DFT results

r2SCAN+D3(BJ) gives a two-dimensional structure of rhombohedral SbGaSe2Te in #160 (3L) a N(E_F) of 0.119 states/eV per atom.

GGA-PBE predicts that rock-salt NbC in Fm-3m has an average DOS within approximately ±0.2 eV of the Fermi level of 0.373 states/eV per atom and an average Fermi velocity of 8.007 10⁵ m/s.

r²SCAN gives rhombohedral Co3NiSi4 (cobalt nickel silicide) in #146 a cell parameter a of 6.212 Å, a unit cell dimension c of 7.640 Å, a D_calc of 6.787 g cm⁻³, a nearest-neighbor distance averaged over all atoms of 2.303 Å and an average bond length from Ni to its 13 closest atoms of 2.518 Å.

In experiments on GaS (P63/mmc), the ionisation energy is 6.5 eV. PBEsol+D3 predicts that a sheet of GaS in P63mc (3 layers) has an ionization potential (IP) of 5.7 eV.

GGA-PBE gives the (110) surface of IrCo2Ni in Pmmm (8.4 Å film) (remark: not the ground state) a surface energy per unit area of 2.0 J/m^2.

GGA-PBE predicts that monoclinic Nb6C5 in #12 has an average DOS within approximately ±0.4 eV of the Fermi level of 0.336 states/eV per atom.

GGA-PBEsol gives a neutral Li_i center in tetragonal HfZrTiGeO8 in #82 (cell size N_atoms = 24) (remark: doubtful) a M_tot per cell of 0.999 Bohr magnetons and a maximum local spin moment of 0.385 Bohr magnetons.

GGA-PBE gives a neutral Va_P center in tetragonal LiBeP (lithium beryllium phosphide) in #129 (cell size N_atoms = 48) (remark: doubtful) a M_tot per cell of 0.111 Bohr magnetons and a maximum local spin moment of 0.005 Bohr magnetons.

MS2 predicts that the (010) surface of FeB-type HfSi in Pnma (7.5 Å film) has an average DOS within approximately ±0.2 eV of the Fermi level of 0.449 states/eV per atom.

Experiment gives Si0.5Ge0.5 (alloy, amorphous) an optical gap of 1.45 eV (film, hydrogenated a-Si,Ge:H, about 50 at.% Ge, glow discharge, Tauc plot). revTPSS predicts that zincblende SiGe in #216 has a theoretical E_gap of 0.5 eV.

MACE-MPA-0 (machine-learned potential) predicts that orthorhombic Al3P2As in #21 has a bulk elastic modulus of 94 GPa.

GGA-PBE gives a (001)-oriented surface of MnP-type platinum silicide (5.9 Å slab) an average DOS within approximately ±0.2 eV of the Fermi level of 0.528 states/eV per atom.